[GGA-PBE] As3B3N8 (space group Pm): volume = 10.0 Å³ per atom